First-principles data

Calculations on O3RuY (Pnma) (+0.8% (010) biaxial strain) with hybrid DFT (HSE06) yield a magnetic moment of 0.20 μB per atom.
With PET-OMat-S (machine-learned potential), we obtain for quaternary Heusler CrFeCoGa (F-43m) a longitudinal sound velocity v_l (polycrystalline) of 5.498 km/s, a shear sound speed (polycrystalline) of 2.961 km/s and a θ_D from the mean sound velocity of 425.9 K.
With MACE-MPA-0 (machine-learned potential), we obtain for Cr3N2 (R-3m) (under uniaxial strain of -1.6% in the [1-100] direction) a min. optical phonon freq. at Γ (imag. as negative) of 142.0 cm⁻¹.
With DFT (r2SCAN), we obtain for Co2NiP6Si3 (C2) (at 8 GPa) a unit cell dimension a of 11.70 Å, a lattice parameter b of 4.820 Å, a length of lattice vector c of 7.218 Å, a volumetric mass density of 3.976 g/cm^3, an average nearest-neighbour interatomic distance of 2.141 Å and a min. P–1NN distance of 2.109 Å.
With PBEsol+D3(BJ), we obtain for Bi2O7Si2 (C2/m) a ΔE_f of -2.22 eV atom⁻¹.
Calculations on Cr3V2 (I4/mmm) (+0.5% (110) biaxial strain) with DFT (r2SCAN) yield an average volume per atom of 12.0 A^3/atom.
Calculations on Cu2Rh (P-3m1) with BEEF-vdW yield an ab-plane ρ × λ of 6.627 10⁻¹⁶ Ω m² and a ρ_0 × λ (∥ c) of 8.677 10⁻¹⁶ Ω m².
Calculations on CaS4Sr3 (P4/mmm) with DFT (r2SCAN) (remark: without LO-TO splitting) yield a highest-frequency Γ mode without LO–TO splitting of 283 cm⁻¹.
Calculations on CaCo4Ge4Yb (Cmmm) with SCAN (remark: doubtful: it includes the strain energy of another functional's geometry) yield a ΔE_f of -0.54 eV atom⁻¹.
With DFT (r2SCAN), we obtain for MoSbZn (I4mm) a ΔE_f of 0.18 eV atom⁻¹.
Calculations on AtSSb (P2_1/m) with hybrid DFT (HSE06) yield an average volume per atom of 38.4 A^3/atom.
Calculations on LiNaTe (P4/nmm) with PBEsol on HSE06 bands + spin-orbit coupling yield a spherically averaged electron mobility μ_n (300 K) of 52.66 cm²/Vs, a basal-plane electron mobility at room temperature of 49.41 cm²/Vs and a μ_e,∥c (300 K) of 59.14 cm²/Vs.
Calculations on Heusler AlCo2Ta (-2.25% (001) biaxial strain) with hybrid DFT (HSE06) yield a theoretical VBM–CBM gap of 0.00 eV.
Calculations on CdLiO2Rb (C2/m) with DFT (r2SCAN) yield an ε_s of 8.9.
With TASK, we obtain for I5Li3Tl2 (C2/m) a hole effective mass (harmonic mean over directions) of 0.763 m₀.
Calculations on AgBiCa (F-43m) with r²SCAN+D3(BJ) yield an average volume per atom of 27.2 A^3/atom.
Calculations on GaNaSe2 (P-3m1) with DFT-PBEsol yield a C13 of 20.28 GPa, a C33 of 79.92 GPa, a C44 of 19.42 GPa, a Hill-averaged Poisson ratio of 0.288, a longitudinal sound velocity v_l (polycrystalline) of 4.028 km/s and a shear sound speed (polycrystalline) of 2.199 km/s.
Calculations on AlEuMgZn (F-43m) (at 1.5 GPa) with MACE-MPA-0 (machine-learned potential) yield an average volume per atom of 21.5 A^3/atom.
Calculations on BiO4W (Pnc2) with DFT-PBEsol yield an average DOS within approximately ±0.4 eV of the Fermi level of 0.337 states/eV per atom.
With DFT (LDA), we obtain for Cs4F5K (I4) (remark: doubtful: it includes the strain energy of another functional's geometry) a ΔE_f of -2.86 eV atom⁻¹.
With vdW-DF-cx, we obtain for PtSe3TaTe (Cm) an average volume per atom of 23.2 A^3/atom.
With BLYP, we obtain for Ba2CoAgC (P4/mmm) (at 6 GPa) an average DOS within approximately ±0.2 eV of the Fermi level of 0.581 states/eV per atom.
Calculations on BiSbSc2 (P6_3/mmc) (at 4 GPa) with DFT (r2SCAN) yield a min. optical phonon freq. at Γ (imag. as negative) of 62.82 cm⁻¹.
With DFT-PBEsol, we obtain for F3O4SbSn3 (R3) a hole effective mass (harmonic mean over directions) of 1.980 m₀, an isotropic shear modulus μ (Hill approximation) of 6.75 GPa, a modulus of elasticity (Hill average) of 17.80 GPa, a C11 of 21.32 GPa and a C12 of 5.78 GPa.